Calculated properties

1. ZnSiCl6 [P-3]: revTPSS (remark: doubtful: it includes the strain energy of another functional's geometry) energy relative to the R-3 ordering -31.79 meV atom⁻¹